When ZnTe (F-43m) is measured, the zone-centre TO phonon is 178 cm⁻¹ (zincblende). With revPBE, we obtain for ZnTe a TO phonon at Γ of 161 cm⁻¹. With DFT (PBEsol), we obtain for Cr$_{2}$O$_{3}$ (R$\bar{3}$c) (remark: the highest polar mode's) a TO phonon at Γ of 626 cm⁻¹. In the lab, PbSe (Fm-3m) shows a zone-centre TO phonon of 44 cm⁻¹ (300 K). With revPBE+D3, we obtain for rock-salt PbSe a TO phonon at Γ of 60.5 cm⁻¹. Experimentally, InAs (F-43m) has a zone-centre TO phonon of 218 cm⁻¹ (300 K, Raman). With r2SCAN+rVV10, we obtain for zinc-blende InAs (F-43m) a TO phonon at Γ of 214 cm⁻¹.